Simulation summary

Formula	System	Method	Remark	Result
O-site C with added H close to the a-Al₂O₃/a-In₃GaZn₂O₈ interface	at a depth of 5.3 Å in amorphous In₃GaZn₂O₈ from interface 1	DFT (r2SCAN)	one site in one model; one charge is only metastable; the passivant doesn't stay bonded at the defect; includes a wider rearrangement of the stack; an unsure charge correction; its depth differs with its charge; the same calculation in HSE06 missed its lab check	(+5/+4) charge transition level above the a-In₃GaZn₂O₈ VBM 5.95 eV
Zn on Hf's site near the interface of amorphous HfO2 on amorphous In3GaZn2O8	1.7 Å into the amorphous HfO2 from interface 2, at a site bonded to 6 O	HISS	one site in one model; involves a charge at which the stack's own anions bond to each other; not converged with the cell's size; the same calculation in HSE06 missed its lab check	(+2/0) charge transition level above the a-In₃GaZn₂O₈ VBM 1.80 eV; (0/-2) charge transition level above the a-In₃GaZn₂O₈ VBM 2.26 eV